## ordered Tl3Hg0.875Cd0.125Br5 (space group I-4m2, No. 119)
HSEsol results
calculated SOC-corrected band gap: 2.51 eV
mass per unit volume: 7.00 g/cm^3
formation energy with respect to competing phases: 20 meV/atom